First-principles data

amorphous In-Ga oxide (In:Ga = 1:5), O atom (neighbours Ga at 1.84 Å (which has 4 O), Ga at 1.84 Å (4 O), Ga at 1.96 Å (5 O); 2.37 Å from the defect) at an O vacancy (charge +2; the missing O was bonded to 3 Ga; nearest metals Ga at 2.1 Å, Ga at 2.3 Å, Ga at 2.7 Å, Ga at 2.7 Å and Ga at 3.8 Å) | DFT-r2SCAN (remark: not checked against measurements; a learned potential made the glass; without the cell's charged background, about 0.2 eV higher per unit of positive charge; with the core hole its sign may differ) | initial-state ΔBE(O 1s) vs. the O mean in the defect-free film: 0.49 eV | O 1s BE shift (initial state only, same atom, defective minus pristine): 1.16 eV
non-crystalline InGaZnO₄, O atom (bonded to 2 In and 2 Ga; 3.30 Å from the defect) at an O vacancy with one H 2.3 Å away (charge +1; as H on metal; the missing O was bonded to 1 In, 1 Ga and 2 Zn; the metals nearest to the vacant site are Ga at 2.0 Å, Zn at 2.2 Å, Zn at 2.4 Å, In at 3.0 Å and Ga at 3.1 Å) | DFT-r2SCAN (remark: not checked against measurements; a learned potential made the glass; without the cell's charged background, about 0.2 eV higher per unit of positive charge; with the core hole its sign may differ) | initial-state ΔBE(O 1s) vs. the O mean in the defect-free film: 0.02 eV | O 1s BE shift (initial state only, same atom, defective minus pristine): 0.19 eV
non-crystalline In–Ga–Zn oxide with [In]:[Ga]:[Zn] = 3:2:1, O atom (bonded to 3 Ga; 2.68 Å from the defect) at interstitial H (charge -1; as H on metal; nearest metals In at 1.8 Å, Ga at 1.9 Å, Ga at 2.3 Å, In at 2.6 Å and Ga at 3.7 Å) | DFT-r2SCAN (remark: not checked against measurements; a learned potential made the glass; usually not the lowest form at this charge; includes a lasting rearrangement of the glass; without the cell's charged background, about 0.2 eV higher per unit of positive charge; with the core hole its sign may differ) | initial-state ΔBE(O 1s) vs. the O mean in the defect-free film: 0.30 eV | O 1s BE shift (initial state only, same atom, defective minus pristine): -0.12 eV
non-crystalline In–Ga–Zn oxide with [In]:[Ga]:[Zn] = 1:1:2, O atom (bonded to 1 In, 1 Ga and 2 Zn; to 1 Ga and 2 Zn without the defect; 3.65 Å from the defect) at an O vacancy (charge +2; the missing O was bonded to 2 In and 2 Zn; nearest metals Zn at 1.8 Å, In at 2.3 Å, In at 2.3 Å, Zn at 2.8 Å and Ga at 3.3 Å) | DFT-r2SCAN (remark: not checked against measurements; a learned potential made the glass; without the cell's charged background, about 0.2 eV higher per unit of positive charge; with the core hole its sign may differ) | initial-state ΔBE(O 1s) vs. the O mean in the defect-free film: 0.49 eV | O 1s BE shift (initial state only, same atom, defective minus pristine): 0.89 eV
amorphous In-Zn oxide (In:Zn = 2:1), O atom (neighbours In at 2.07 Å (which has 5 O), In at 2.13 Å (5 O), In at 2.17 Å (5 O), In at 2.42 Å (6 O); 3.99 Å from the defect) at an O vacancy (charge +2; the missing O was bonded to 2 In and 1 Zn; nearest metals Zn at 1.5 Å, In at 2.1 Å, Zn at 2.7 Å, In at 2.9 Å and Zn at 3.1 Å) | DFT-r2SCAN (remark: not checked against measurements; a learned potential made the glass; without the cell's charged background, about 0.2 eV higher per unit of positive charge; with the core hole its sign may differ) | initial-state ΔBE(O 1s) vs. the O mean in the defect-free film: -0.18 eV | O 1s BE shift (initial state only, same atom, defective minus pristine): -0.41 eV
non-crystalline In–Ga–Zn oxide with [In]:[Ga]:[Zn] = 2:3:1, O atom (bonded to 1 In and 3 Ga; to 1 In and 2 Ga without the defect; 3.58 Å from the defect) at an O vacancy holding one H (charge -1; as H on metal; the missing O was bonded to 1 In and 2 Ga; nearest metals In at 1.8 Å, Ga at 1.8 Å, Ga at 2.4 Å, Zn at 2.8 Å and In at 2.9 Å) | DFT-r2SCAN (remark: not checked against measurements; a learned potential made the glass; metals trap two of the electrons, and in HSE06 such forms are almost never as stable as charge +1; without the cell's charged background, about 0.2 eV higher per unit of positive charge; with the core hole its sign may differ) | initial-state ΔBE(O 1s) vs. the O mean in the defect-free film: -0.08 eV | O 1s BE shift (initial state only, same atom, defective minus pristine): -0.02 eV
amorphous oxide of Ga and Zn in the atomic ratio 5:1, O atom (bonded to 3 Ga; 3.01 Å from the defect) at an O vacancy (charge 0; the missing O was bonded to 2 Ga and 1 Zn; nearest metals Zn at 1.6 Å, Ga at 1.7 Å, Ga at 1.7 Å, Ga at 3.2 Å and Ga at 3.7 Å) | DFT-r2SCAN (remark: not checked against measurements; a learned potential made the glass; with the core hole its sign may differ) | initial-state ΔBE(O 1s) vs. the O mean in the defect-free film: 0.17 eV | O 1s BE shift (initial state only, same atom, defective minus pristine): -0.03 eV
non-crystalline In–Ga–Zn oxide with [In]:[Ga]:[Zn] = 4:1:1, O atom (bonded to 1 In, 1 Ga and 1 Zn; 3.35 Å from the defect) at an O vacancy holding one H (charge +1; as H on metal; the missing O was bonded to 3 In and 1 Zn; nearest metals In at 2.2 Å, In at 2.3 Å, Zn at 2.5 Å, In at 2.6 Å and Ga at 3.3 Å) | DFT-r2SCAN (remark: not checked against measurements; a learned potential made the glass; without the cell's charged background, about 0.2 eV higher per unit of positive charge; with the core hole its sign may differ) | initial-state ΔBE(O 1s) vs. the O mean in the defect-free film: 0.53 eV | O 1s BE shift (initial state only, same atom, defective minus pristine): 0.24 eV
amorphous oxide of Ga and Zn in the atomic ratio 1:5, O atom (bonded to 1 Ga and 3 Zn; 3.83 Å from the defect) at interstitial H (charge -1; as a hydroxyl; nearest metals Ga at 2.4 Å, Zn at 2.4 Å, Zn at 2.8 Å, Zn at 3.0 Å and Zn at 3.1 Å) | DFT-r2SCAN (remark: not checked against measurements; a learned potential made the glass; metals trap two of the electrons, and in HSE06 such forms are almost never as stable as charge +1; includes a lasting rearrangement of the glass; without the cell's charged background, about 0.2 eV higher per unit of positive charge; with the core hole its sign may differ) | initial-state ΔBE(O 1s) vs. the O mean in the defect-free film: 0.32 eV | O 1s BE shift (initial state only, same atom, defective minus pristine): 0.07 eV
amorphous oxide of Ga and Zn in the atomic ratio 1:1, O atom (bonded to 2 Ga and 1 Zn; 2.86 Å from the defect) at interstitial H (charge -1; as H on metal; nearest metals Zn at 1.6 Å, Zn at 1.7 Å, Ga at 3.2 Å, Ga at 3.2 Å and Ga at 3.5 Å) | DFT-r2SCAN (remark: not checked against measurements; a learned potential made the glass; usually not the lowest form at this charge; includes a lasting rearrangement of the glass; without the cell's charged background, about 0.2 eV higher per unit of positive charge; with the core hole its sign may differ) | initial-state ΔBE(O 1s) vs. the O mean in the defect-free film: -0.03 eV | O 1s BE shift (initial state only, same atom, defective minus pristine): 0.00 eV
amorphous oxide of In and Ga in the atomic ratio 2:1, O atom (bonded to 2 In and 1 Ga; to 3 In and 1 Ga without the defect; 2.72 Å from the defect) at an O vacancy (charge 0; the missing O was bonded to 1 In and 2 Ga; nearest metals In at 1.5 Å, Ga at 1.9 Å, In at 3.2 Å, Ga at 3.2 Å and Ga at 3.4 Å) | DFT-r2SCAN (remark: not checked against measurements; a learned potential made the glass; includes a lasting rearrangement of the glass; with the core hole its sign may differ) | initial-state ΔBE(O 1s) vs. the O mean in the defect-free film: -0.19 eV | O 1s BE shift (initial state only, same atom, defective minus pristine): -0.09 eV
amorphous oxide of In and Zn in the atomic ratio 1:1, O atom (bonded to 3 In and 1 Zn; 3.65 Å from the defect) at interstitial H (charge -1; as a hydroxyl; nearest metals In at 2.5 Å, In at 2.7 Å, In at 2.8 Å, In at 2.8 Å and In at 3.1 Å) | DFT-r2SCAN (remark: not checked against measurements; a learned potential made the glass; it may ionize in a larger cell; metals trap two of the electrons, and in HSE06 such forms are almost never as stable as charge +1; without the cell's charged background, about 0.2 eV higher per unit of positive charge; with the core hole its sign may differ) | initial-state ΔBE(O 1s) vs. the O mean in the defect-free film: 0.03 eV | O 1s BE shift (initial state only, same atom, defective minus pristine): -0.03 eV
amorphous oxide of Ga and Zn in the atomic ratio 2:1, O atom (bonded to 2 Ga and 1 Zn; 3.22 Å from the defect) at an O vacancy holding one H (charge +1; as H on metal; the missing O was bonded to 2 Ga and 1 Zn; nearest metals Ga at 1.8 Å, Zn at 2.1 Å, Ga at 2.7 Å, Ga at 3.6 Å and Ga at 3.6 Å) | DFT-r2SCAN (remark: not checked against measurements; a learned potential made the glass; without the cell's charged background, about 0.2 eV higher per unit of positive charge; with the core hole its sign may differ) | initial-state ΔBE(O 1s) vs. the O mean in the defect-free film: 0.56 eV | O 1s BE shift (initial state only, same atom, defective minus pristine): 0.28 eV
amorphous oxide of Ga and Zn in the atomic ratio 1:2, O atom (bonded to 2 Ga and 2 Zn; to 1 Ga and 2 Zn without the defect; 3.17 Å from the defect) at an O vacancy (charge 0; the missing O was bonded to 1 Ga and 3 Zn; nearest metals Ga at 1.4 Å, Zn at 2.0 Å, Zn at 2.4 Å, Zn at 2.5 Å and Ga at 3.4 Å) | DFT-r2SCAN (remark: not checked against measurements; a learned potential made the glass; includes a lasting rearrangement of the glass; with the core hole its sign may differ) | initial-state ΔBE(O 1s) vs. the O mean in the defect-free film: -0.45 eV | O 1s BE shift (initial state only, same atom, defective minus pristine): -0.54 eV
amorphous In-Ga oxide (In:Ga = 1:1), O atom (bonded to 1 In and 2 Ga; 3.43 Å from the defect) at an O vacancy with one H 4.3 Å away (charge -1; as H on metal; the missing O was bonded to 1 In and 2 Ga; the metals nearest to the vacant site are Ga at 1.6 Å, Ga at 1.7 Å, In at 1.8 Å, Ga at 2.7 Å and Ga at 4.2 Å) | DFT-r2SCAN (remark: not checked against measurements; a learned potential made the glass; metals trap two of the electrons, and in HSE06 such forms are almost never as stable as charge +1; without the cell's charged background, about 0.2 eV higher per unit of positive charge; with the core hole its sign may differ) | initial-state ΔBE(O 1s) vs. the O mean in the defect-free film: 0.04 eV | O 1s BE shift (initial state only, same atom, defective minus pristine): -0.26 eV
amorphous oxide of In and Ga in the atomic ratio 1:2, O atom (neighbours Ga at 1.91 Å (which has 4 O), Ga at 1.93 Å (5 O), In at 2.05 Å (5 O); 1.44 Å from the defect) at an O vacancy (charge +2; the missing O was bonded to 1 In and 2 Ga; nearest metals Ga at 1.7 Å, Ga at 2.0 Å, In at 2.5 Å, Ga at 3.0 Å and Ga at 3.0 Å) | DFT-r2SCAN (remark: not checked against measurements; a learned potential made the glass; without the cell's charged background, about 0.2 eV higher per unit of positive charge; with the core hole its sign may differ) | initial-state ΔBE(O 1s) vs. the O mean in the defect-free film: 0.55 eV | O 1s BE shift (initial state only, same atom, defective minus pristine): 0.97 eV
non-crystalline In–Ga–Zn oxide with [In]:[Ga]:[Zn] = 2:1:2, O atom (bonded to 2 In and 1 Ga; 2.63 Å from the defect) at interstitial H (charge +1; as a hydroxyl; nearest metals Zn at 2.5 Å, Zn at 2.6 Å, In at 2.8 Å, In at 2.8 Å and In at 3.2 Å) | DFT-r2SCAN (remark: not checked against measurements; a learned potential made the glass; includes a lasting rearrangement of the glass; without the cell's charged background, about 0.2 eV higher per unit of positive charge; with the core hole its sign may differ) | initial-state ΔBE(O 1s) vs. the O mean in the defect-free film: 0.10 eV | O 1s BE shift (initial state only, same atom, defective minus pristine): 0.03 eV
amorphous In-Zn oxide (In:Zn = 1:3), O atom (bonded to 1 In and 3 Zn; 3.04 Å from the defect) at interstitial H (charge -1; as H on metal; nearest metals Zn at 1.6 Å, Zn at 1.7 Å, Zn at 2.7 Å, In at 2.9 Å and Zn at 3.2 Å) | DFT-r2SCAN (remark: not checked against measurements; a learned potential made the glass; usually not the lowest form at this charge; includes a lasting rearrangement of the glass; without the cell's charged background, about 0.2 eV higher per unit of positive charge; with the core hole its sign may differ) | initial-state ΔBE(O 1s) vs. the O mean in the defect-free film: 0.17 eV | O 1s BE shift (initial state only, same atom, defective minus pristine): -0.04 eV
non-crystalline In–Ga–Zn oxide with [In]:[Ga]:[Zn] = 1:4:1, O atom (bonded to 2 In and 1 Ga; 3.76 Å from the defect) at an O vacancy (charge +2; the missing O was bonded to 2 Ga and 1 Zn; nearest metals Ga at 1.9 Å, Zn at 2.1 Å, Ga at 2.6 Å, Ga at 3.4 Å and Ga at 3.4 Å) | DFT-r2SCAN (remark: not checked against measurements; a learned potential made the glass; includes a lasting rearrangement of the glass; without the cell's charged background, about 0.2 eV higher per unit of positive charge; with the core hole its sign may differ) | initial-state ΔBE(O 1s) vs. the O mean in the defect-free film: 0.05 eV | O 1s BE shift (initial state only, same atom, defective minus pristine): 0.14 eV
non-crystalline In–Ga–Zn oxide with [In]:[Ga]:[Zn] = 1:2:1, O atom (bonded to 2 Ga and 1 Zn; to 1 In, 2 Ga and 1 Zn without the defect; 2.84 Å from the defect) at interstitial H (charge +1; as a hydroxyl; nearest metals Ga at 2.5 Å, Zn at 2.5 Å, Zn at 2.6 Å, In at 2.8 Å and Ga at 3.0 Å) | DFT-r2SCAN (remark: not checked against measurements; a learned potential made the glass; without the cell's charged background, about 0.2 eV higher per unit of positive charge; with the core hole its sign may differ) | initial-state ΔBE(O 1s) vs. the O mean in the defect-free film: 0.41 eV | O 1s BE shift (initial state only, same atom, defective minus pristine): -0.39 eV
amorphous oxide of In and Zn in the atomic ratio 1:2, O atom (bonded to 4 In; 3.30 Å from the defect) at an O vacancy (charge 0; the missing O was bonded to 1 In and 3 Zn; nearest metals Zn at 1.6 Å, In at 1.6 Å, Zn at 2.2 Å, Zn at 2.8 Å and In at 3.3 Å) | DFT-r2SCAN (remark: not checked against measurements; a learned potential made the glass; it may ionize in a larger cell; with the core hole its sign may differ) | initial-state ΔBE(O 1s) vs. the O mean in the defect-free film: -0.11 eV | O 1s BE shift (initial state only, same atom, defective minus pristine): -0.32 eV
non-crystalline Ga₂O₃, O atom (bonded to 3 Ga; 3.46 Å from the defect) at interstitial H (charge -1; as H on metal; nearest metals Ga at 1.6 Å, Ga at 1.8 Å, Ga at 3.3 Å, Ga at 3.3 Å and Ga at 3.4 Å) | DFT-r2SCAN (remark: not checked against measurements; a learned potential made the glass; usually not the lowest form at this charge; without the cell's charged background, about 0.2 eV higher per unit of positive charge; with the core hole its sign may differ) | initial-state ΔBE(O 1s) vs. the O mean in the defect-free film: 0.10 eV | O 1s BE shift (initial state only, same atom, defective minus pristine): -0.18 eV
amorphous In-Ga-Zn oxide (In:Ga:Zn = 4:2:3), interstitial H (charge +1) | DFT-r2SCAN (remark: not checked against measurements; a learned potential made the glass; without the cell's charged background, about 0.2 eV higher per unit of positive charge; with the core hole its sign may differ; some sites aren't minima in HSE06; some sites include a lasting rearrangement of the glass) | initial-state O 1s BE shift (avg. over non-OH O within 4 Å of the defect vs. same atoms without it, avg. of 24 sites): 0.09 eV | initial-state O 1s binding energy shift (averaged over non-hydroxyl O within 4 Å of the defect, relative to the same atoms in the defect-free structure, minimum of 24 sites): -0.10 eV | O 1s core-level shift ΔE_B in the initial-state approximation, averaged over O within 4 Å of the defect excluding hydroxyl groups and referenced to those atoms without the defect (highest value among 24 sites): 0.22 eV
amorphous In-Ga-Zn oxide (In:Ga:Zn = 5:1:6), O atom (bonded to 2 In, 1 Ga and 1 Zn; 3.44 Å from the defect) at interstitial H (charge -1; as a hydroxyl; nearest metals Zn at 2.4 Å, Zn at 2.4 Å, Zn at 2.4 Å, Ga at 2.6 Å and In at 2.7 Å) | DFT-r2SCAN (remark: not checked against measurements; a learned potential made the glass; it may ionize in a larger cell; metals trap two of the electrons, and in HSE06 such forms are almost never as stable as charge +1; includes a lasting rearrangement of the glass; without the cell's charged background, about 0.2 eV higher per unit of positive charge; with the core hole its sign may differ) | initial-state ΔBE(O 1s) vs. the O mean in the defect-free film: -0.12 eV | O 1s BE shift (initial state only, same atom, defective minus pristine): -0.20 eV